DFT results

Within RPBE//rev-vdW-DF2, HCOO adsorbed on C$_6$H$_6$-precovered Mo(110) with 1.7 C$_6$H$_6$ per nm² (surface cell area 1.75 nm²) (remark: the same calculation in rev-vdW-DF2 missed its lab check on clean surfaces; the clean surface's cell may differ in width) is found to have an adsorption energy relative to that on the clean surface (positive = destabilized) of 0.14 eV. SiH3SiH2 adsorbed on Si-terminated CoSi2(111) precovered with 0.7 iPr-dad per nm² (1.49 nm² cell, iPr-dad: 1,4-diisopropyl-1,4-diazabutadiene) was studied in RPBE//rev-vdW-DF2 (remark: the same calculation in rev-vdW-DF2 missed its lab check on clean surfaces; a bond is so stretched that an adsorbate may be little more than its pieces; the clean surface was searched harder than the layer; the clean surface's cell may differ in width), where its adsorption energy relative to that on the clean surface (positive = destabilized) equals 0.23 eV. adsorbed NH$_2$NH on Me-amd-precovered (2.4 nm⁻²) Ru(10$\bar{1}$5) (1.69 nm² cell, Me-amd: N,N'-dimethylacetamidinate) was studied in RPBE//rev-vdW-DF2 (remark: the same calculation in rev-vdW-DF2 missed its lab check on clean surfaces; the clean surface was searched harder than the layer; the clean surface's cell may differ in width), where its adsorption energy relative to that on the clean surface (positive = destabilized) equals 1.49 eV. Within RPBE//rev-vdW-DF2, Rh(acac)(CO)$_2$ on the B-precovered Rh(211) slab, 11.2 B nm⁻² (1.78 nm² cell, acac: acetylacetonate) (remark: the same calculation in rev-vdW-DF2 missed its lab check on clean surfaces; the surface itself rearranges; an adsorbed state may be short-lived; it binds differently on the clean surface) is found to have an adsorption energy relative to that on the clean surface (positive = destabilized) of 0.50 eV. MoF6 adsorbed on Si-terminated tetragonal MoSi2(112) precovered with 3.2 N(CH3)2 per nm² (1.24 nm² cell) was studied in r2SCAN+rVV10//rev-vdW-DF2 (remark: the same calculation in rev-vdW-DF2 missed its lab check on clean surfaces; a ligand has nearly left the adsorbed molecule), where its adsorption energy relative to that on the clean surface (positive = destabilized) equals -0.06 eV. Within rev-vdW-DF2, adsorbed SiHCl$_3$ on the Si-terminated (110) surface of Mo$_3$Si at a preadsorbed Si coverage of 8.9 atoms nm⁻² (surface cell area 1.35 nm²) (remark: this method missed its lab check on clean surfaces; it binds differently on the clean surface) is found to have an adsorption energy relative to that on the clean surface (positive = destabilized) of 0.01 eV. Within r2SCAN+rVV10//rev-vdW-DF2, Si$_2$Cl$_6$ coadsorbed with a pre-existing acetylacetonate adlayer (1.9 acac per nm²) on a Ni/Si-terminated NiSi(111) slab (1.54 nm² cell, acac: acetylacetonate) (remark: the same calculation in rev-vdW-DF2 missed its lab check on clean surfaces; the clean surface's cell may differ in width) is found to have an adsorption energy relative to that on the clean surface (positive = destabilized) of -0.10 eV. Within rev-vdW-DF2, Al(CH3)2Cl adsorbed on Al-terminated θ-CuAl2(001) precovered with 2.2 dmap per nm² (1.83 nm² cell, dmap: 1-dimethylamino-2-propoxide) (remark: this method missed its lab check on clean surfaces; the surface itself rearranges; the clean surface's cell may differ in width; it binds differently on the clean surface) is found to have an adsorption energy relative to that on the clean surface (positive = destabilized) of -0.01 eV. Within optB88-vdW//rev-vdW-DF2, Al(C$_2$H$_5$)$_3$* on I-precovered Al-terminated γ-TiAl(110) (6.6 I per nm²) (surface cell area 1.37 nm²) (remark: the same calculation in rev-vdW-DF2 missed its lab check on clean surfaces; the surface itself rearranges; an adsorbed state may be short-lived; it may split as it lands; may include a further rebuilding of the surface; it binds differently on the clean surface) is found to have an adsorption energy relative to that on the clean surface (positive = destabilized) of 0.21 eV. Within rev-vdW-DF2, SiHI2 adsorbed on Si-terminated tetragonal WSi2(112) precovered with 4.8 CH3 per nm² (1.24 nm² cell) (remark: this method missed its lab check on clean surfaces; the surface itself rearranges; the layer rearranges into a higher form than its reference, and a lower one may exist; an adsorbed state may be short-lived) is found to have an adsorption energy relative to that on the clean surface (positive = destabilized) of 1.17 eV. BH3 adsorbed on Ir(211) precovered with 14.6 F per nm² (1.09 nm² cell) was studied in r2SCAN+rVV10//rev-vdW-DF2 (remark: the same calculation in rev-vdW-DF2 missed its lab check on clean surfaces; the layer rearranges into a higher form than its reference, and a lower one may exist; an adsorbed state may be short-lived; the layer has a lower arrangement that the search missed), where its adsorption energy relative to that on the clean surface (positive = destabilized) equals 0.47 eV. Si$_2$H$_6$ adsorbed on the Si-terminated NbSi$_2$(10$\bar{1}$2) surface pre-covered by 16.3 F nm⁻² (surface cell area 1.53 nm²) was studied in optB88-vdW//rev-vdW-DF2 (remark: the same calculation in rev-vdW-DF2 missed its lab check on clean surfaces; the surface itself rearranges; it may split as it lands; an adsorbed state may be short-lived; the layer has a lower arrangement that the search missed; may include a further rebuilding of the surface; it binds differently on the clean surface), where its adsorption energy relative to that on the clean surface (positive = destabilized) equals 0.37 eV. NiCl2 adsorbed on Si-terminated NiSi2(111) precovered with 8.7 Cl per nm² (1.15 nm² cell) was studied in optB88-vdW//rev-vdW-DF2 (remark: the same calculation in rev-vdW-DF2 missed its lab check on clean surfaces; the surface itself rearranges; it may split as it lands), where its adsorption energy relative to that on the clean surface (positive = destabilized) equals 2.36 eV. Within optB88-vdW//rev-vdW-DF2, TiCl4 adsorbed on Si-terminated C54-TiSi2(111) precovered with 5.9 I per nm² (1.36 nm² cell) (remark: the same calculation in rev-vdW-DF2 missed its lab check on clean surfaces; the layer has a lower arrangement that the search missed; it binds differently on the clean surface) is found to have an adsorption energy relative to that on the clean surface (positive = destabilized) of 0.18 eV. Within rev-vdW-DF2, Pt(CH$_2$CHCH$_2$)$_2$/PtSi(011) (b < a < c setting, Si-terminated) with 15.8 Si/nm² preadsorbed (surface cell area 1.58 nm²) (remark: this method missed its lab check on clean surfaces; the surface itself rearranges; the search may have missed a lower arrangement of the layer; it binds differently on the clean surface) is found to have an adsorption energy relative to that on the clean surface (positive = destabilized) of 0.93 eV. Within RPBE//rev-vdW-DF2, SiHI$_2$ on CH$_3$O-covered, Si-terminated TaSi$_2$(10$\bar{1}$2) (CH$_3$O coverage 7.9 nm⁻²) (surface cell area 1.53 nm²) (remark: the same calculation in rev-vdW-DF2 missed its lab check on clean surfaces; the surface itself rearranges; the layer rearranges into a lower form than its reference; an adsorbed state may be short-lived; the search may have missed a lower arrangement of the layer; may include a further rebuilding of the surface) is found to have an adsorption energy relative to that on the clean surface (positive = destabilized) of 2.02 eV.